Computed values

Compound; Case; Theory; Remark; ¹⁷O quadrupole coupling C_Q (eQV_zz/h) [MHz]
low-density amorphous structure of InGaZnO4 at 4.75 grams per cubic centimetre; "O atom (bonded to 2 In and 1 Zn; 3.60 Å from the defect) at an O vacancy holding one H (charge +1; as H on metal; the missing O was bonded to 1 In, 1 Ga and 2 Zn; nearest metals Zn at 1.7 Å, Zn at 1.9 Å, Ga at 2.2 Å, In at 2.5 Å and Zn at 3.1 Å)"; HSE06 on r2SCAN geometries; "such values missed their lab check; a learned potential made the glass"; -5.66